Formula; Case; Functional; Remark; Quadrupole coupling C_Q of ¹⁷O [MHz]
amorphous phase of InGaZnO4 (3 K/ps quench); "O atom (bonded to 3 In; 2.94 Å from the defect) at an O vacancy (charge 0; the missing O was bonded to 3 In and 1 Zn; nearest metals Zn at 1.7 Å, In at 1.8 Å, In at 2.6 Å, In at 3.1 Å and In at 3.3 Å)"; HSE06 on r²SCAN geometries; "such values missed their lab check; a learned potential made the glass"; 3.93